Within r2SCAN+rVV10, an isolated Ga adatom on Au(100) is found to have an adatom–Au bond length (shortest) at the lowest-barrier diffusion transition state of 2.49 Å, a height above the topmost atom of the clean surface at the saddle point of the lowest-barrier hop of 1.94 Å, a Bader charge at the transition state for the most favourable hop of 0.56 e and an absolute value of the Hirshfeld-projected spin moment on the adatom, easiest-hop TS of 0.00 μ_B.